First-principles data

Q: What does PET-OMat-S (machine-learned potential) give for monoclinic Ga2AlBN2As2 [Pm, monoclinic]?
A: The E_mix (ref. GaAlNAs and GaBNAs, both P3m1) is 42.65 meV per atom.